crystal  case  method  remark  ΔE of the final state (reference: passivated site alone at q = 0 and free HCl) [eV]
O3≡Si• dangling bond near the SiO₂/Si₀.₅Ge₀.₅(001) interface, with the Si₀.₅Ge₀.₅ pseudomorphically strained to Si  3.6 Å into the amorphous SiO2 from interface 2, total charge 0, reaction: Si-H + HCl → Si-Cl + H2  HSE06  one path at one site in one model; the products have a lower arrangement; not checked against measurements  -0.28